DFT results

underdense amorphous InGaZnO$_4$ of density 5.24 g/cm³, O atom (bonded to 2 In and 1 Ga; 3.00 Å from the defect) at interstitial H (charge -1; as H on metal; nearest metals Zn at 1.6 Å, Zn at 2.6 Å, Ga at 2.7 Å, Zn at 3.1 Å and In at 3.1 Å) by LAK on r2SCAN geometries (remark: such values missed their lab check; a learned potential made the glass; usually not the lowest form at this charge) => quadrupole coupling C_Q of ¹⁷O 5.05 MHz